Computed values

La3Bi (Pm-3m) by r²SCAN+rVV10 => permittivity at 633 nm (ε1) -11, permittivity at 633 nm (ε2) 13
HfGeTe (P4/nmm) by HSE => computed band gap with spin-orbit coupling 0.00 eV
Ca₂La₄Ti₅O₁₈ (R3̄m) by HSE => computed least direct gap 3.87 eV, computed band gap with spin-orbit coupling 3.86 eV
Ba₂AlPaO₆ (Fm3̄m) by r²SCAN => electrons per atom (filled shells, Ba 5p) 5.9, band centre from the valence band top (filled shells, Ba 5p) -10.63 eV, electrons per atom (filled shells, Al 3p) 0.7, band centre from the valence band top (filled shells, Al 3p) -3.18 eV, electrons per atom (filled shells, Pa 6d) 1.9, band centre from the valence band top (filled shells, Pa 6d) -2.81 eV
Sr₂FePuO₆ (P2₁/c) by r²SCAN+U => energy of formation -2.9 eV per atom
CeAu₂Cd (Fm3̄m) by r²SCAN => reflectance (450 nm) 41 %, reflectance (550 nm) 53 %, reflectance (633 nm) 56 %, reflectance (650 nm) 58 %
MgZrGa₂ (P4/mmm) by r²SCAN => permittivity at 633 nm (ε1) 8.7, permittivity at 633 nm (ε2) 24
C₆H₁₈Cl₄P₂Re (P2₁/c) by r²SCAN+rVV10 => energy above hull 3 meV/atom, cohesive energy 3.89 eV/atom, density 2.26 g/cm³, formation energy with spin-orbit coupling -0.379 eV/atom
DyMo2SbO9 (C2/c) by r²SCAN shifted to the HSE06 gap (remark: 4f levels left out) => onset of direct absorption at 1 per μm 4.34 eV, computed onset above band gap 0.12 eV, onset of direct absorption at 10 per μm 4.56 eV, direct absorption at 589 nm 0.00 per μm, efficiency of an ideal solar cell 0.5 μm thick by direct absorption 0.0 %
HoAuIn (P6̄2m) by r²SCAN => wavelength (dip in reflectance) 490 nm, reflectance (dip in reflectance) 45 %
Ti₅Co₄Au (P4/mmm) by r²SCAN => interband ε2 (0.5 eV) 73, interband ε2 (0.75 eV) 39, interband ε2 (1 eV) 22, interband ε2 (1.25 eV) 15, interband ε2 (1.5 eV) 18, interband ε2 (2 eV) 16
Fe₄(C₂O₄)(PO₄)₂·2H₂O (P2₁/c) by HSE => computed band gap 2.9 eV
Rb(O₂)₄ (C2/m) by r²SCAN+rVV10 => volume 15 Å³ per atom
YbAu₃Al₇ (R3̄c) by r²SCAN => net moment 0.0 μB per atom
AgHg3F7 (C2/m) by r²SCAN => energy above hull 51 meV/atom, cohesive energy 2.43 eV/atom, density 8.13 g/cm³, formation energy with spin-orbit coupling -1.462 eV/atom
CaGeF₄ (Amm2) by r²SCAN => volume 14 Å³ per atom
UZrRh6 (P4/mmm) by r²SCAN => mean Bader charge (U) 1.44 e, mean Bader charge (Zr) 1.76 e, mean Bader charge (Rh) -0.53 e
Sr2Pd2Pt2P3 (I-4m2) by r²SCAN (remark: metallic, and in good metals electrons carry most of the heat) => bulk over shear modulus 2.41, longitudinal sound speed 4.65 km/s, transverse sound speed 2.40 km/s, mean sound speed 2.69 km/s, Debye temperature 301 K, minimum lattice thermal conductivity 0.74 W/(m K)
SrZrO₃ (strontium zirconate) (R3̄c) by r²SCAN+SOC => r2SCAN gap with the coupling 4.24 eV
Ir₂CuSn (Fm3̄m) by r²SCAN => mean Bader charge (Ir) -0.72 e, mean Bader charge (Cu) 0.34 e, mean Bader charge (Sn) 1.10 e
NaNiRhCl₆ (P3̄1c) by r²SCAN+U shifted to the HSE06 gap => refractive index at long wavelengths 1.95, electronic permittivity 3.78, refractive index at 589 nm 2.01, birefringence at long wavelengths 0.072, birefringence at 589 nm 0.088, Abbe number 19
C₁₄H₁₈Br₂N₂O₂ (P2₁/c) by r²SCAN+rVV10 => quadrupole coupling size (N) 3.43 MHz, highest NQR line (N) 2.88 MHz, field gradient Vzz (Br) 69.9 ×10²¹ V/m², field gradient's asymmetry (Br) 0.04, quadrupole coupling size (Br) 522 MHz, highest NQR line (Br) 261 MHz
CrMn₂Zn (Fm3̄m) by r²SCAN+SOC => orbital moments (spins along a, Cr) -0.018 μB, orbital moments (spins along a, Mn) 0.002 μB
Zr3TiAs2P2 (P3m1) by r²SCAN => field gradient Vzz (Ti) -1.82 ×10²¹ V/m², field gradient's asymmetry (Ti) 0.00, quadrupole coupling size (Ti) 10.8 MHz, highest NQR line (Ti) 2.32 MHz